Within DFT-PBEsol, Ge5Si (I-4m2) is found to have a theoretical bandgap of 0.32 eV.

Within SG4, Zn2Cd2Se3Te (Pm) is found to have a formation energy per atom of -0.46 eV per atom.

Within DFT-r2SCAN, W3Te5O (Cm) (remark: doubtful) is found to have a CBM effective mass of 0.74 m_e.

La3AuS6 (P-1) (-2.4% (001) biaxial strain) was studied in PET-OMat-S (machine-learned potential), where its strain energy equals 8.988 meV per atom and its average in-plane normal stress (+ tensile, − compressive) equals -2.291 GPa.